Crystal, Symmetry, Functional, Remark, ΔH_mix relative to Ca3Ag2Zn (Cmmm) and Sr3Ag2Zn (Cmmm) [meV/atom]
Sr5CaAg4Zn2, C2/m, BEEF-vdW, doubtful: it includes the strain energy of another functional's geometry, 7.327
SrCa2Ag2Zn, C2/m, BEEF-vdW, doubtful: it includes the strain energy of another functional's geometry, 12.65